Calculated properties

## tetragonal LaAu4Cd4 (No. 123)
the learned potential PET-MAD, at its own relaxed structure and not DFT's results
volume in a learned potential, at its own relaxed structure: 21.29 Å³ per atom
formation energy in a learned potential, at its own relaxed structures: -0.410 eV per atom
energy above rivals in a learned potential, at its own relaxed structures: 42 meV per atom

## cubic Ta3In (No. 223)
DFT-r2SCAN results
volume: 19 Å³/atom

## tetragonal Mg2AlSi3 (No. 123), wavelength: 250, thickness: 10
DFT-PBEsol results
chroma C*: 4
share of sunlight that a flat surface absorbs: 18 %
share of daylight that a film 10 nm thick passes: 13 %
width of the hyperbolic range of photon energy: 0.19 eV

## LiPS4 (C2/m)
DFT-r2SCAN results
formation energy: -0.6 eV/atom

## CsTiOF3 (P-62m)
DFT-HSE06 results
calculated least direct gap: 4.54 eV

## trigonal CuNBr (No. 164)
DFT-HSE06 results
calculated band gap: 2.7 eV

## tetragonal SrRh2Ga2 (No. 139)
phonons alone in r2SCAN, at 300 K results
mean free path of electrons at 300 K in r2SCAN: 17.2 nm

## orthorhombic LaSeCl (No. 62)
r2SCAN+rVV10 results
formation energy: -2.6 eV/atom

## tetragonal V3O6(PO4) (No. 81)
r2SCAN+rVV10 results
bulk modulus: 49 GPa

## trigonal TcRuZn (No. 164)
a learned potential, which relaxed it where DFT didn't results
volume, as a learned potential alone relaxes it: 13.96 Å³ per atom
formation energy, as a learned potential alone relaxes it: -0.046 eV per atom
energy above rivals, as a learned potential alone relaxes it: 57 meV per atom

## trigonal KZr2CO2 (No. 164), wavelength: 633, thickness: 10
DFT-r2SCAN results
least plasma energy over polarisations: 0.48 eV
width of the clear window above the lowest plasmon: 0.45 eV
reflectance at 633 nm: 13 %
plasmonic quality −ε1/ε2 at 633 nm: 0.00
lightness L*: 54
redness a*: -7

## rhombohedral Sc2B3H (No. 166)
phonons alone in PBEsol, at 300 K results
mean free path of electrons at 300 K: 10.9 nm

## hexagonal Ca(OH)Cl (No. 186)
r2SCAN+rVV10 results
highest vibration at Γ, without the longitudinal shift: 3745 cm⁻¹
frequency of the strongest infrared line: 653 cm⁻¹
share of the strongest infrared line in the strength of all: 32 %
strength of the strongest infrared line: 463 km/mol per formula unit
strength per volume of all the infrared lines: 22.99 km/mol per Å³

## orthorhombic Cs2NiSb2 (No. 63)
r2SCAN+rVV10 results
remark: the magnetic order is undecided
magnetic moment: 0.0 μB/atom

## hexagonal Th2ScSi6 (No. 191)
DFT-r2SCAN results
density: 6.42 g/cm³
energy above competing phases: 95 meV/atom
cohesive energy: 5.40 eV/atom
states at Fermi level: 0.48 per eV per atom

## LuPd2Au (I4/mmm)
DFT-r2SCAN results
formation energy: -0.9 eV/atom

## tetragonal LiTi3Al4 (No. 123)
phonons alone in r2SCAN, at 300 K results
mean free path of electrons at 300 K in r2SCAN: 5.8 nm

## hexagonal LaNiSn (No. 187)
DFT-r2SCAN results
formation energy: -0.6 eV/atom

## Ge4Te3I2 (P-3m1)
r2SCAN+D4 results
formation energy: -0.1 eV/atom

## rhombohedral LiNO3 (No. 167)
r2SCAN, of the electrons alone, at long wavelengths results
birefringence: 0.269
refractive index: 1.611
observed: refractive index = 1.735 (at 589 nm, in the basal plane)

## rhombohedral Ca2Pt3O8 (No. 166)
DFT-r2SCAN results
calculated least direct gap: 1.60 eV

## orthorhombic SrLuScO4 (No. 36)
DFT-r2SCAN results
formation energy: -3.6 eV/atom

## Cs2PdBr4 (P4/mmm)
r2SCAN+rVV10 with independent particles and HSE06's gap results
electronic permittivity by independent particles: 3.13
Abbe number: 17.5
spread of the onset of absorption between polarisations: 2.25 eV
limiting solar efficiency of a film 500 nm thick: 1.2 %
absorption coefficient at 589 nm: 0.00 per μm

## orthorhombic Mg3Pd2AuH3 (No. 47)
r2SCAN, at 300 K with vibrations results
volume at 300 K with vibrations by r2SCAN: 12.57 Å³ per atom

## monoclinic Ga2TeSe2 (No. 9)
r2SCAN+rVV10 results
density: 5.33 g/cm³
energy above competing phases: 30 meV/atom
cohesive energy: 3.36 eV/atom

## orthorhombic TaNbSn (No. 62)
DFT-r2SCAN results
formation energy: -0.1 eV/atom

## tetragonal Li21Nb3Ir2Te4 (No. 129), without spin polarization
DFT-r2SCAN results
formation energy: -0.5 eV/atom

## orthorhombic TiTcCo (No. 46)
DFT-r2SCAN results
formation energy: -0.2 eV/atom

## orthorhombic Sr2MgCd2 (No. 71), wavelength: 350, thickness: 10
PBEsol, for the best-conducting or the mean polarisation results
remark: above a zero of ε1 at 2.51 eV that is too damped to count
energy of the lowest plasmon for the best-conducting or the mean polarisation: 8.10 eV

## cubic Cu2Te (No. 225)
r2SCAN+rVV10 results
formation energy: 0.1 eV/atom
observed: Cu2Te (hexagonal, P6/mmm): formation enthalpy = -41.8 kJ/mol (298 K)

## yavapaiite-type BaZr(PO4)2
DFT-HSE06 results
calculated band gap: 6.2 eV

## LiAuSn (P63/mmc)
r2SCAN+rVV10 results
density: 9.40 g/cm³
energy above competing phases: 2 meV/atom
cohesive energy: 3.38 eV/atom
states at Fermi level: 0.24 per eV per atom